First-principles data

amorphous InGaZnO4 (cooled at 3 K/ps), In atom (bonded to 5 O; to 6 O without the defect; 3.53 Å from the defect) at interstitial H (charge +1; as a hydroxyl; nearest metals Zn at 2.5 Å, In at 2.6 Å, Ga at 2.9 Å, Zn at 2.9 Å and Zn at 3.1 Å) / r2SCAN (remark: such values missed their lab check, which had only other elements; a learned potential made the glass; includes a lasting rearrangement of the glass) / quadrupole coupling C_Q of ¹¹⁵In: 346 MHz / field-gradient asymmetry η: 0.22
atomic H adsorbed on Si-terminated tetragonal MoSi2(112) precovered with 8.1 Cl per nm², 1.24 nm² cell / RPBE//rev-vdW-DF2 (remark: the same calculation in rev-vdW-DF2 missed its lab check on clean surfaces; the surface itself rearranges; the layer has a lower arrangement that the search missed; may include a further rebuilding of the surface) / formation energy (against H2(g)): -0.04 eV / change in adsorption energy from the clean surface (positive if weaker): 0.43 eV